Computed values

Task: estimate the DFT-r2SCAN result for Ba2Ag6ZnSn [R-3m, #166].
Answer: 5p-projected electron count per Ba site in the occupied bands 6.0, occupied Ba 5p band center relative to the Fermi level -14.49 eV, 4d-projected electron count per Ag site in the occupied bands 9.9, occupied Ag 4d band center relative to the Fermi level -4.95 eV, 3d-projected electron count per Zn site in the occupied bands 10 and occupied Zn 3d band center relative to the Fermi level -7.64 eV

Q: What does r2SCAN+rVV10 give for C6H16ClN [P31c, #159]?
A: The 3p-projected electron count per Cl site in the occupied bands is 5.7 and the Cl 3p-band center vs. VBM (occupied states) is -0.28 eV.

Q: What does DFT-r2SCAN give for Cs4BaV6O18 [R3c, #161]?
A: The 5p-projected electron count per Cs site in the occupied bands is 6.0, the Cs 5p-band center vs. VBM (occupied states) is -5.56 eV, the 5p-projected electron count per Ba site in the occupied bands is 6.0, the Ba 5p-band center vs. VBM (occupied states) is -9.67 eV, the 3d-projected electron count per V site in the occupied bands is 3.0 and the V 3d-band center vs. VBM (occupied states) is -2.68 eV.

Q: What does DFT-r2SCAN give for Hf4C2TeSe [P-6m2, #187]?
A: The 5d-projected electron count per Hf site in the occupied bands is 3.0, the occupied Hf 5d band center relative to the Fermi level is -3.88 eV, the 2p-projected electron count per C site in the occupied bands is 3.4, the occupied C 2p band center relative to the Fermi level is -4.00 eV, the 5s-projected electron count per Te site in the occupied bands is 1.6 and the occupied Te 5s band center relative to the Fermi level is -12.90 eV.

Q: What does DFT-r2SCAN give for Y2PdPt4Al3 [P-4m2, #115]?
A: The 4d-projected electron count per Y site in the occupied bands is 1.9, the occupied Y 4d band center relative to the Fermi level is -2.92 eV, the 4d-projected electron count per Pd site in the occupied bands is 9.3, the occupied Pd 4d band center relative to the Fermi level is -3.10 eV, the 5d-projected electron count per Pt site in the occupied bands is 9.0 and the occupied Pt 5d band center relative to the Fermi level is -3.90 eV.

Q: What does DFT-r2SCAN give for HfFeGa5 [P4/mmm, #123]?
A: The 4p-projected electron count per Ga site in the occupied bands is 2.1 and the occupied Ga 4p band center relative to the Fermi level is -4.34 eV.

Task: estimate the DFT-r2SCAN result for MgPdPt [Pm, #6].
Answer: 4d-projected electron count per Pd site in the occupied bands 9.5, occupied Pd 4d band center relative to the Fermi level -2.88 eV, 5d-projected electron count per Pt site in the occupied bands 9.2 and occupied Pt 5d band center relative to the Fermi level -3.09 eV

Task: estimate the DFT-r2SCAN result for Cs2LiAg3F12 [R-3, #148].
Answer: 5p-projected electron count per Cs site in the occupied bands 6.0, Cs 5p-band center vs. VBM (occupied states) -4.56 eV, 4d-projected electron count per Ag site in the occupied bands 8.9, Ag 4d-band center vs. VBM (occupied states) -3.01 eV, 2p-projected electron count per F site in the occupied bands 5.6 and F 2p-band center vs. VBM (occupied states) -2.09 eV

Task: estimate the DFT-r2SCAN result for La5Pt4AuAl15 [I4mm, #107].
Answer: 5d-projected electron count per La site in the occupied bands 2.2, occupied La 5d band center relative to the Fermi level -2.13 eV, 4f-projected electron count per La site in the occupied bands 0.1, occupied La 4f band center relative to the Fermi level -1.63 eV, 5d-projected electron count per Pt site in the occupied bands 9.0 and occupied Pt 5d band center relative to the Fermi level -3.81 eV

Q: What does DFT-r2SCAN give for Y6Mg5Ga [Cmmm]?
A: The 4d-projected electron count per Y site in the occupied bands is 2.4, the occupied Y 4d band center relative to the Fermi level is -1.19 eV, the 4s-projected electron count per Ga site in the occupied bands is 1.3, the occupied Ga 4s band center relative to the Fermi level is -6.16 eV, the 4p-projected electron count per Ga site in the occupied bands is 2.8 and the occupied Ga 4p band center relative to the Fermi level is -1.73 eV.

Q: What does r2SCAN+rVV10 give for Na6TlBr8 [Fm-3m, #225]?
A: The 6s-projected electron count per Tl site in the occupied bands is 1.6, the occupied Tl 6s band center relative to the Fermi level is -5.00 eV, the 6p-projected electron count per Tl site in the occupied bands is 1.2, the 4p-projected electron count per Br site in the occupied bands is 5.6 and the occupied Br 4p band center relative to the Fermi level is -2.59 eV.

Task: estimate the r2SCAN+rVV10 result for C13H12N4O2 [P21/m].
Answer: 2p-projected electron count per N site in the occupied bands 3.4 and N 2p-band center vs. VBM (occupied states) -5.02 eV

Task: estimate the DFT-r2SCAN result for Nb4Mo2Sn3C3 [C2/c].
Answer: 5p-projected electron count per Sn site in the occupied bands 2.7, occupied Sn 5p band center relative to the Fermi level -3.81 eV, 2p-projected electron count per C site in the occupied bands 3.1 and occupied C 2p band center relative to the Fermi level -5.02 eV

Task: estimate the DFT-r2SCAN result for ZnRu2O6 [P42/mnm].
Answer: 3d-projected electron count per Zn site in the occupied bands 9.9, Zn 3d-band center vs. VBM (occupied states) -5.18 eV, 4d-projected electron count per Ru site in the occupied bands 5.6, Ru 4d-band center vs. VBM (occupied states) -4.38 eV, 2p-projected electron count per O site in the occupied bands 4.9 and O 2p-band center vs. VBM (occupied states) -3.87 eV

Q: What does r2SCAN+rVV10 give for C10H15Cl2CrO [P-1, #2]?
A: The 2p-projected electron count per O site in the occupied bands is 4.4, the O 2p-band center vs. VBM (occupied states) is -4.05 eV, the 3p-projected electron count per Cl site in the occupied bands is 5.4 and the Cl 3p-band center vs. VBM (occupied states) is -2.41 eV.

Q: What does DFT-r2SCAN give for TiPd4Zn2In [P4/mmm]?
A: The 5s-projected electron count per In site in the occupied bands is 1.2, the occupied In 5s band center relative to the Fermi level is -6.82 eV, the 5p-projected electron count per In site in the occupied bands is 2.6 and the occupied In 5p band center relative to the Fermi level is -3.81 eV.

Task: estimate the DFT-r2SCAN result for ordered Pd3Ga0.5Al0.5 [P4/mmm, #123].
Answer: 4d-projected electron count per Pd site in the occupied bands 9.3, occupied Pd 4d band center relative to the Fermi level -2.78 eV, 4s-projected electron count per Ga site in the occupied bands 1.2, occupied Ga 4s band center relative to the Fermi level -6.32 eV, 4p-projected electron count per Ga site in the occupied bands 1.9 and occupied Ga 4p band center relative to the Fermi level -3.84 eV

Task: estimate the DFT-r2SCAN result for La12GeSi6 [Im-3, #204].
Answer: 5d-projected electron count per La site in the occupied bands 2.2, occupied La 5d band center relative to the Fermi level -1.58 eV, 4f-projected electron count per La site in the occupied bands 0.1, occupied La 4f band center relative to the Fermi level -1.46 eV, 4s-projected electron count per Ge site in the occupied bands 1.5 and occupied Ge 4s band center relative to the Fermi level -7.85 eV

Q: What does DFT-r2SCAN give for NiCu3 [C2/m, #12]?
A: The 3d-projected electron count per Ni site in the occupied bands is 9.0, the occupied Ni 3d band center relative to the Fermi level is -1.43 eV, the 3d-projected electron count per Cu site in the occupied bands is 9.8 and the occupied Cu 3d band center relative to the Fermi level is -3.03 eV.

Q: What does r2SCAN+U give for Ni4CoO8 [C2/m, #12]?
A: The 3d-projected electron count per Ni site in the occupied bands is 8.0, the occupied Ni 3d band center relative to the Fermi level is -3.79 eV, the 3d-projected electron count per Co site in the occupied bands is 7.2, the occupied Co 3d band center relative to the Fermi level is -2.12 eV, the 2p-projected electron count per O site in the occupied bands is 4.9 and the occupied O 2p band center relative to the Fermi level is -3.63 eV.

Q: What does DFT-r2SCAN give for Fe4AlGe [C2/m, #12]?
A: The 3d-projected electron count per Fe site in the occupied bands is 6.8, the occupied Fe 3d band center relative to the Fermi level is -2.73 eV, the 3p-projected electron count per Al site in the occupied bands is 2.6, the occupied Al 3p band center relative to the Fermi level is -4.38 eV, the 4s-projected electron count per Ge site in the occupied bands is 1.4 and the occupied Ge 4s band center relative to the Fermi level is -10.03 eV.

Task: estimate the DFT-r2SCAN result for RhAl2 [Fd-3m].
Answer: 4d-projected electron count per Rh site in the occupied bands 8.5, occupied Rh 4d band center relative to the Fermi level -3.25 eV, 3p-projected electron count per Al site in the occupied bands 2.1 and occupied Al 3p band center relative to the Fermi level -4.17 eV

Q: What does DFT-r2SCAN give for MgAgAu2 [Pmmn, #59]?
A: The 4d-projected electron count per Ag site in the occupied bands is 9.9, the occupied Ag 4d band center relative to the Fermi level is -4.97 eV, the 5d-projected electron count per Au site in the occupied bands is 9.8 and the occupied Au 5d band center relative to the Fermi level is -4.70 eV.

Q: What does DFT-r2SCAN give for Ru2MoGe [P4/mmm]?
A: The 4p-projected electron count per Ge site in the occupied bands is 2.6 and the occupied Ge 4p band center relative to the Fermi level is -4.98 eV.